crystal  system  functional  remark  charge state with minimum formation energy at the In0.5Ga0.5As VBM [e]  stable charge q at the In0.5Ga0.5As conduction-band edge Fermi level position [e]
Ga dangling bond (backed by three As) with Ge in place of the Ga near the interface of Al2O3 on In0.5Ga0.5As(110)  0.8 Å into the In0.5Ga0.5As from interface 2, the lower (110) face of In0.5Ga0.5As against Al2O3  HISS  one site in one model; shallow levels aren't counted  2  0.00
near-interface V_P, fully strained (pseudomorphic) In0.5Ga0.5As on InP(001)  8.2 Å into the InP from interface 1, at a site bonded to 4 In  TASK  one site in one model; shallow levels aren't counted  1  -1